Na3Cl (P4/mmm, #123); r²SCAN+rVV10; total magnetic moment per atom: 0.00 μB per atom
Li4H (Pm-3m, #221); linear response in PBEsol; dimensionless e-ph coupling constant: 0.65
Fe2ThB2 (I4/mmm, #139); r²SCAN; ρ: 9.32 g/cm3; atomisation energy per atom: 5.81 eV/atom; N(E_F): 0.464 per eV per atom
SnPtRh (Pnma, #62); r²SCAN; ρ: 14.10 g/cm3; energy relative to the most stable decomposition products: 32 meV per atom; atomisation energy per atom: 5.16 eV/atom; N(E_F): 0.52 per eV per atom